{"compound": "the aqueous cleavage of the Sn-N bond of Sn(OH)3-NHSn(OH)3 (a cluster model of the oxidised surface of a nitride of Sn) by HF", "system": "3 further explicit waters, etchant at 1 mol/L, a path on which the metal first binds the new group", "method": "PBE0-D3(BJ)/SMD//B3LYP-D4", "remark": "this method missed its lab check; includes the metal's uptake of water; the metal may hold too few waters; forms with a further bridge, which can be much lower, were left out", "Gibbs energy of the reactant complex relative to the separated reactants (25 °C) [kJ/mol]": -76.3, "Gibbs energy of the first transition state relative to the separated reactants (Sn-F forms, Sn-O breaks and H transfer, 25 °C) [kJ/mol]": -53.1, "Gibbs energy of the intermediate relative to the separated reactants (with the bond whole and a new group other than water on the metal, 25 °C) [kJ/mol]": -103.6, "Gibbs energy of the second transition state relative to the separated reactants (Sn-N breaks, 25 °C) [kJ/mol]": -49.7, "Gibbs energy of the product complex relative to the separated reactants (25 °C) [kJ/mol]": -105.8}
{"compound": "the aqueous cleavage of the Si-Si bond of SiH3-SiH3 (a cluster model of silicon) by F⁻ with NH4⁺", "system": "3 further explicit waters, etchant at 1 mol/L, its parts already together, associative path", "method": "LC-ωPBE-D3(BJ)/SMD//B3LYP-D4", "remark": "this method missed its lab check", "Gibbs energy of the reactant complex relative to the separated reactants (25 °C) [kJ/mol]": 28.9, "Gibbs energy of the first transition state relative to the separated reactants (Si-F forms, 25 °C) [kJ/mol]": 68.8, "Gibbs energy of the first intermediate relative to the separated reactants (adduct, 25 °C) [kJ/mol]": 63.3, "Gibbs energy of the second intermediate relative to the separated reactants (with the bond broken and a new group on the center, 25 °C) [kJ/mol]": 108.9, "Gibbs energy of the third intermediate relative to the separated reactants (with the bond broken and a new group on the center, 25 °C) [kJ/mol]": 108.4, "Gibbs energy of the fourth transition state relative to the separated reactants (H transfer, 25 °C) [kJ/mol]": 104.9}
{"compound": "aqueous cleavage of the Si-O bond of Si(OH)-O at a corner of the prism Si6O9, on the edge between its two triangles, whose other corners bear H (a cluster model of SiO2) by water", "system": "associative mechanism, in pure water, 3 extra water molecules treated explicitly", "method": "ωB97M-V/C-PCM//B3LYP-D4", "remark": "this method missed its lab check", "Gibbs energy of the reactant complex relative to the separated reactants (25 °C) [kJ/mol]": 18.4, "Gibbs energy of the first transition state relative to the separated reactants (Si-O forms, 25 °C) [kJ/mol]": 49.1, "Gibbs energy of the first intermediate relative to the separated reactants (adduct, 25 °C) [kJ/mol]": 45.7, "Gibbs energy of the second intermediate relative to the separated reactants (adduct, 25 °C) [kJ/mol]": 90.8, "Gibbs energy of the third transition state relative to the separated reactants (Si-O breaks and 2 H transfers, 25 °C) [kJ/mol]": 104.3, "Gibbs energy of the product complex relative to the separated reactants (25 °C) [kJ/mol]": 15.4}
{"compound": "rupture of the Si–N bond of Si(NH2)2(OH)-NHSiH3 (a molecular model of silicon nitride) by a water molecule aided by the H2PO4⁻ anion under aqueous conditions", "system": "associative pathway, 3 additional explicit waters, etchant concentration 1 mol/L", "method": "LC-ωPBE-D3(BJ)/SMD//B3LYP-D4", "remark": "this method missed its lab check", "Gibbs energy of the reactant complex relative to the separated reactants (25 °C) [kJ/mol]": 0.9, "Gibbs energy of the first transition state relative to the separated reactants (Si-O forms, 25 °C) [kJ/mol]": 20.9, "Gibbs energy of the first intermediate relative to the separated reactants (adduct, 25 °C) [kJ/mol]": -36.8, "Gibbs energy of the second transition state relative to the separated reactants (2 H transfers, 25 °C) [kJ/mol]": -4.7, "Gibbs energy of the second intermediate relative to the separated reactants (adduct, 25 °C) [kJ/mol]": -45.0, "Gibbs energy of the third transition state relative to the separated reactants (Si-O forms, 25 °C) [kJ/mol]": -4.8}
{"compound": "Si–Ge bond cleavage in SiH(OH)2-GeH3 (a cluster model of SiGe) by OH⁻ in aqueous solution", "system": "associative pathway, 3 additional explicit waters, etchant concentration 1 mol/L", "method": "ωB97M-V/C-PCM//B3LYP-D4", "remark": "this method missed its lab check", "Gibbs energy of the reactant complex relative to the separated reactants (25 °C) [kJ/mol]": -14.9, "Gibbs energy of the first transition state relative to the separated reactants (Si-O forms, 25 °C) [kJ/mol]": 25.2, "Gibbs energy of the first intermediate relative to the separated reactants (adduct, 25 °C) [kJ/mol]": -2.7, "Gibbs energy of the second intermediate relative to the separated reactants (with the bond broken and a new group on the center, 25 °C) [kJ/mol]": -56.9, "Gibbs energy of the third transition state relative to the separated reactants (H transfer, 25 °C) [kJ/mol]": -36.4, "Gibbs energy of the product complex relative to the separated reactants (25 °C) [kJ/mol]": -106.8}
{"compound": "Si–N bond cleavage by aqueous HF2⁻ in the silicon nitride cluster model SiF3-NH2", "system": "associative pathway, 3 additional explicit waters, etchant concentration 1 mol/L", "method": "ωB97M-V/C-PCM//B3LYP-D4", "remark": "this method missed its lab check", "Gibbs energy of the reactant complex relative to the separated reactants (25 °C) [kJ/mol]": 33.7, "Gibbs energy of the first intermediate relative to the separated reactants (adduct, 25 °C) [kJ/mol]": -16.9, "Gibbs energy of the second transition state relative to the separated reactants (2 H transfers, 25 °C) [kJ/mol]": 3.4, "Gibbs energy of the second intermediate relative to the separated reactants (adduct, 25 °C) [kJ/mol]": -33.0, "Gibbs energy of the third transition state relative to the separated reactants (Si-O forms, 25 °C) [kJ/mol]": -23.8, "Gibbs energy of the third intermediate relative to the separated reactants (adduct, 25 °C) [kJ/mol]": -71.6}
{"compound": "Si–F bond-breaking reaction of SiH(SiH3)2–F, a cluster model for Si following halogen-based etching, with OH⁻(aq)", "system": "associative pathway, 3 additional explicit waters, etchant concentration 1 mol/L", "method": "PBE0-D3(BJ)/SMD//B3LYP-D4", "remark": "this method missed its lab check", "Gibbs energy of the reactant complex relative to the separated reactants (25 °C) [kJ/mol]": 38.0, "Gibbs energy of the intermediate relative to the separated reactants (adduct, 25 °C) [kJ/mol]": -10.5, "Gibbs energy of the second transition state relative to the separated reactants (Si-F breaks, 25 °C) [kJ/mol]": -3.6, "Gibbs energy of the product complex relative to the separated reactants (25 °C) [kJ/mol]": -33.6}
{"compound": "NH3-mediated hydrolytic cleavage of the Si–Si bond of the silicon model cluster Si(SiH3)(OH)2-SiH3 in water", "system": "associative pathway, 3 additional explicit waters, etchant concentration 1 mol/L", "method": "ωB97M-V/C-PCM//B3LYP-D4", "remark": "this method missed its lab check", "Gibbs energy of the reactant complex relative to the separated reactants (25 °C) [kJ/mol]": 19.6, "Gibbs energy of the first transition state relative to the separated reactants (Si-O forms and H transfer, 25 °C) [kJ/mol]": 53.9, "Gibbs energy of the intermediate relative to the separated reactants (adduct, 25 °C) [kJ/mol]": 44.2, "Gibbs energy of the product complex relative to the separated reactants (25 °C) [kJ/mol]": -84.3}
{"compound": "aqueous reaction SiF3-OH + H3O⁺ (acid hydrolysis of the Si-O bond)", "system": "associative pathway, 3 additional explicit waters, etchant concentration 1 mol/L", "method": "PBE0-D3(BJ)/SMD//B3LYP-D4", "remark": "this method missed its lab check; probably too high, as the hydronium must stay beside the bond", "Gibbs energy of the reactant complex relative to the separated reactants (25 °C) [kJ/mol]": 25.9, "Gibbs energy of the first transition state relative to the separated reactants (Si-O forms, 25 °C) [kJ/mol]": 54.8, "Gibbs energy of the first intermediate relative to the separated reactants (adduct, 25 °C) [kJ/mol]": 48.2, "Gibbs energy of the second transition state relative to the separated reactants (2 H transfers, 25 °C) [kJ/mol]": 66.3, "Gibbs energy of the second intermediate relative to the separated reactants (adduct, 25 °C) [kJ/mol]": 47.6, "Gibbs energy of the third transition state relative to the separated reactants (Si-O breaks, 25 °C) [kJ/mol]": 55.8}
{"compound": "Si–O bond cleavage by aqueous F⁻ in the low-k organosilicate cluster model Si(CH3)(OH)2-OSi(OH)3", "system": "associative pathway, 3 additional explicit waters, etchant concentration 1 mol/L", "method": "ωB97M-V/SMD//B3LYP-D4", "remark": "this method missed its lab check", "Gibbs energy of the reactant complex relative to the separated reactants (25 °C) [kJ/mol]": 3.0, "Gibbs energy of the first transition state relative to the separated reactants (Si-F forms, 25 °C) [kJ/mol]": 45.9, "Gibbs energy of the intermediate relative to the separated reactants (adduct, 25 °C) [kJ/mol]": 33.6, "Gibbs energy of the second transition state relative to the separated reactants (Si-O breaks, 25 °C) [kJ/mol]": 59.8, "Gibbs energy of the product complex relative to the separated reactants (25 °C) [kJ/mol]": 36.9}
{"compound": "the aqueous oxidation of the Ge-Ge bond of Ge(GeH3)(OH)2-GeH3 (a cluster model of germanium) by Cl2", "system": "3 further explicit waters, etchant at 1 mol/L, one-step oxidation", "method": "ωB97M-V/C-PCM//B3LYP-D4", "remark": "this method missed its lab check", "Gibbs energy of the reactant complex relative to the separated reactants (25 °C) [kJ/mol]": 18.8, "Gibbs energy of the transition state relative to the separated reactants (2 Ge-Cl bonds form, Ge-Ge breaks and Cl-Cl breaks, 25 °C) [kJ/mol]": 94.7, "Gibbs energy of the product complex relative to the separated reactants (25 °C) [kJ/mol]": -288.5}
{"compound": "the aqueous cleavage of the Ge-Ge bond of GeH2(OH)-GeH3 (a cluster model of germanium) by OH⁻", "system": "3 further explicit waters, etchant at 1 mol/L, associative path", "method": "PBE0-D3(BJ)/SMD//B3LYP-D4", "remark": "this method missed its lab check", "Gibbs energy of the reactant complex relative to the separated reactants (25 °C) [kJ/mol]": 11.5, "Gibbs energy of the first transition state relative to the separated reactants (Ge-O forms and H transfer, 25 °C) [kJ/mol]": 41.5, "Gibbs energy of the first intermediate relative to the separated reactants (adduct, 25 °C) [kJ/mol]": 37.2, "Gibbs energy of the second transition state relative to the separated reactants (Ge-Ge breaks, 25 °C) [kJ/mol]": 72.2, "Gibbs energy of the second intermediate relative to the separated reactants (with the bond broken and a new group on the center, 25 °C) [kJ/mol]": 55.7, "Gibbs energy of the third transition state relative to the separated reactants (H transfer, 25 °C) [kJ/mol]": 75.3}